| crystal | system | method | remark | lowest unoccupied energy level of the product slab with respect to vacuum, without any gaseous by-product [eV] |
|---|---|---|---|---|
| Cl-terminated Si(111) | reaction AsH3(g) + Cl* → AsH2* + HCl(g) (exchange with a surface group; the two bonds swap partners) at a surface Si atom, 1.15 nm² cell | HSE06-D3(BJ)//r2SCAN+rVV10 | its k-points omit Γ, so the gap may be too wide | -4.52 |